Calculated properties

Mo(C2H5)Cp2Cl adsorbed on Mo(110) was studied in rev-vdW-DF2 (remark: some starts fell apart, so it may be short-lived), where its shortest bond between an Mo atom of the adsorbate and an Mo atom of the surface equals 2.52 Å, its d$_{min}$(C–Mo), adsorbate C to surface Mo equals 2.16 Å, its d$_{min}$(Cl–Mo), adsorbate Cl to surface Mo equals 2.57 Å, its maximum Mo–C bond distance in the adsorbate equals 2.57 Å, its longest C-C bond length in the adsorbate equals 1.53 Å and its maximum Mo–H bond distance in the adsorbate equals 2.16 Å.
Within rev-vdW-DF2, MoOCl on β-Mo$_2$N(001) with both Mo and N atoms in the terminating layer is found to have a shortest bond between an Mo atom of the adsorbate and an Mo atom of the surface of 2.63 Å, a d$_{min}$(Cl–Mo), adsorbate Cl to surface Mo of 2.54 Å, a d$_{min}$(O–Mo), adsorbate O to surface Mo of 2.03 Å, a Mo–Cl bond length in the adsorbate of 2.39 Å and a Mo–O bond length in the adsorbate of 1.81 Å.
MoF$_5$ on Si-terminated tetragonal MoSi$_2$(112) with 9.7 preadsorbed F atoms per nm² (surface cell area 1.24 nm²) was studied in rev-vdW-DF2 (remark: the surface itself rearranges; the layer rearranges into a higher form than its reference, and a lower one may exist; an adsorbed state may be short-lived; it may split as it lands; may include a further rebuilding of the surface), where its shortest bond between an Mo atom of the adsorbate and an Mo atom of the surface equals 2.58 Å, its d$_{min}$(Mo–Si), adsorbate Mo to surface Si equals 2.79 Å, its d$_{min}$(F–Si), adsorbate F to surface Si equals 1.72 Å and its maximum Mo–F bond distance in the adsorbate equals 2.19 Å.
MoBr surface species on a Mo$_3$Si(110) slab with silicon termination was studied in rev-vdW-DF2, where its shortest bond between an Mo atom of the adsorbate and an Mo atom of the surface equals 2.44 Å, its d$_{min}$(Mo–Si), adsorbate Mo to surface Si equals 2.54 Å and its Mo–Br bond length in the adsorbate equals 2.43 Å.